First-principles data

When Sc2InAlN4 [P4mm] is calculated with r²SCAN, the heat of formation is -1.31 eV atom⁻¹. When monoclinic KLiPdO₂ [C2/m] is calculated with r²SCAN, the heat of formation is -1.22 eV atom⁻¹. When BaAu2O2 [I41/amd] is calculated with PBEsol, the heat of formation is -1.15 eV atom⁻¹. We ran r2SCAN+D4 on rhombohedral ZnIn2S4 [R3m] and found that its heat of formation is -0.83 eV atom⁻¹. When Ti2CAs [R-3m] is calculated with MS-PBEl, the heat of formation is -0.86 eV atom⁻¹. We ran OFR2 on orthorhombic La₃Ti₃Al₂C₂ [Fmmm] and found that its heat of formation is -0.24 eV atom⁻¹. When cubic NbIrSn [F-43m] is calculated with LDA, the heat of formation is -0.50 eV atom⁻¹. When cubic NaAg₃ZrS₄ [P-43m] is calculated with PBEsol, the heat of formation is -0.77 eV atom⁻¹. We ran TM on hexagonal Ta₄Nb₃ [P6/mmm] and found that its heat of formation is 0.14 eV atom⁻¹. We ran HSE06 on trigonal AgInSe₂ [P3m1] (remark: doubtful: it includes the strain energy of another functional's geometry) and found that its heat of formation is -0.45 eV atom⁻¹. Experimentally, AgInSe2 (I-42d) has a formation enthalpy of -241.8 kJ/mol. We ran r²SCAN on trigonal In₅AlN₅As [P3m1] and found that its heat of formation is -0.17 eV atom⁻¹. When orthorhombic Mg₂CdZnSe₄ [Amm2] is calculated with HSE06, the heat of formation is -1.10 eV atom⁻¹.